Computed values

crystal	symmetry	system	functional	remark	result
amorphous In-Ga-Zn oxide (In:Ga:Zn = 4:1:1)	-	In atom (bonded to 6 O; 2.97 Å from the defect) (the lower in coupling of 2 such) at interstitial H (charge -1; as a hydroxyl; nearest metals Zn at 2.4 Å, In at 2.5 Å, Zn at 2.7 Å, In at 2.8 Å and In at 3.0 Å)	r²SCAN	such values missed their lab check, which had only other elements; a learned potential made the glass; it may ionize in a larger cell; metals trap two of the electrons, and in HSE06 such forms are almost never as stable as charge +1	quadrupole coupling constant C_Q of ¹¹⁵In -154 MHz; electric-field-gradient (EFG) asymmetry η 0.41
hydroxylated α-cristobalite SiO2(101) (single silanols, 4.9 OH/nm²)	-	band of the torsion of OH bonded to Hf (mixed with the antisymmetric Zr-Cl stretch of Cl bonded to Zr; one mode per cell) at the reacting site after the step Hf-O-H* + ZrCl4 → Hf-O-ZrCl3* + HCl (earlier: HfCl4 binds at O-H and loses Cl as HCl, then H2O replaces the grafted group's Cl with OH, releasing HCl (three times)), simulation cell of 1.6 nm²	r2SCAN+rVV10	such values missed their lab check in r2SCAN+rVV10; the product may have lower forms; less sure, as it couples to atoms that were held	wave number (harmonic) 333 cm⁻¹
SiO2 on Si0.75Ge0.25(001) strained to Si	-	Si atom (bonded to 1 H at 1.48 Å, 2 O at 1.63 to 1.64 Å and 1 Si at 2.36 Å; bonded to the added H; 0.1 Å into the Si0.75Ge0.25 from the interface) at interstitial H (charge 0; spin moment 1 μB; 0.9 Å into the amorphous SiO2 from the interface) in a stack	PBEsol ΔSCF on HSE06 geometries	atoms' shifts narrowly missed their lab check; one small model of the interface; the alloy is an ordered stand-in; the mean of any spin-split line; the frozen core made Si's shifts 12% too large in test molecules	Si 2p XPS peak shift towards higher binding energy from the mean peak position inside defect-free Si0.75Ge0.25 1.77 eV
non-crystalline ZnSnO3	-	reaction Sn-O + H2O → Sn-OH + H-O of one molecule with one Sn-O bond, single site picked for low TS energy, d(Sn–O) = 2.15 Å, attacked Sn coordination 6 O, leaving O coordination 2 Sn + 1 Zn, angles to the bond at that O = 102°, 103°	PBE0-D3(BJ) on r2SCAN+rVV10 geometries	a learned potential made the glass	computed band gap E_g at Γ of the pristine host (no molecule present) 3.13 eV; computed Γ–Γ gap of the periodic cell at the reactant-complex geometry 3.23 eV
hafnium silicate (HfSiO4)	I41/amd, No. 141	vanadium incorporated on the Hf sublattice, charge +1, atom: Hf with 8 O at 2.11 to 2.37 Å, 3.6 Å from the defect	r²SCAN	-	QTAIM atomic charge of Hf in the ground state 2.74 e; Hf Bader charge variation ΔQ with respect to the perfect lattice 0.00 e
transition state for diffusion of F into the Mo/Si-terminated tetragonal MoSi2(110) surface	-	the most weakly bound atom of an adsorbed layer of 5.6 F atoms/nm² (3 per cell), with the others left on the surface, between its most stable site on the surface and that 2.15 to 4.3 Å deep	rev-vdW-DF2	the saddle leads to a state with a displaced host atom	F height above the topmost atoms of the clean surface -2.74 Å; nearest-neighbor F–Mo distance 2.13 Å; nearest-neighbor F–Si distance 2.36 Å; nearest-neighbor F–F distance between this atom and the rest of the layer 5.88 Å; QTAIM charge of F -0.77 e
Si(100)-2×1 fully terminated by H–Si–Si–H dimers	-	reaction Si-H* + Ti(OMe)4 → Si-Ti(OMe)3* + MeOH (ligand exchange on a hydrogen-ended surface), simulation cell of area 1.18 nm²	r2SCAN+rVV10	so low a frequency is only rough	lower bound on the magnitude of the unstable-mode frequency at the transition state 165 cm⁻¹
CuInP2S6-type monolayer of AgBiP2Se6 at the transition state of uniform polarization reversal	-	the polar form is taken with its dipole pointing up, doped by two symmetric gates, carriers at 300 K, atoms held fixed	GGA-PBEsol	not checked against measurements	electronic free energy relative to its polar form with 10×10¹³ holes per cm² -15.02 meV per 10-atom cell; electronic free energy relative to its polar form with 3×10¹³ holes per cm² 25.87 meV per 10-atom cell; electronic free energy relative to its polar form with 1×10¹³ holes per cm² 36.93 meV per 10-atom cell; electronic free energy relative to its polar form with no carriers 42.37 meV per 10-atom cell; electronic free energy relative to its polar form with 1×10¹³ electrons per cm² 43.44 meV per 10-atom cell; electronic free energy relative to its polar form with 3×10¹³ electrons per cm² 43.68 meV per 10-atom cell
amorphous Ga2O3 (a-Ga2O3)	-	12 O atoms (those within 4 Å of the defect) at interstitial H (charge -1; as H on metal; nearest metals Ga at 1.6 Å, Ga at 2.0 Å, Ga at 3.1 Å, Ga at 3.6 Å and Ga at 3.6 Å)	r²SCAN	not checked against measurements; a learned potential made the glass; usually not the lowest form at this charge; without the cell's charged background, about 0.2 eV higher per unit of positive charge	average initial-state O 1s BE shift vs. the same atoms in the defect-free cell -0.24 eV
rhenium (Re)	P63/mmc, No. 194	cleavage fracture on (10-11) planes, split where the atomic layer spacing is 1.75 Å	r²SCAN	in r2SCAN the structure is unstable, or nearly so, even before it's strained	areal density of broken bonds 50.2 per nm²; longitudinal modulus along the plane normal 619 GPa
α-alumina	R-3c, No. 167	Cl(O)-Ca(Al) complex, charge +1, spin 1/2, about C1 symmetry, nucleus: O with 3 Al at 1.85 to 1.94 Å, 1 Ca at 2.09 Å and 1 O at 2.09 Å, 2.09 Å from the atom with the most spin	HSE	-	isotropic ¹⁷O hyperfine constant A_iso -81.5 MHz; A_dip(¹⁷O) (A∥ = A_iso + 2A_dip) -67.5 MHz; ¹⁷O nuclear quadrupole coupling e²Qq/h -6.02 MHz; EFG asymmetry (V_xx − V_yy)/V_zz 0.26; Voronoi atomic spin population ρ 0.400 electrons; s-projected spin magnetization within the atom's PAW sphere 0.012 electrons
single Ar atom on free-standing monolayer h-BN with a four-atom hole (one N and its three neighbours) whose 6 edge atoms are each terminated by one H	-	activated complex for permeation	r2SCAN+rVV10	-	mean in-plane displacement of the closest H atoms away from the guest (opening widening) 0.16 Å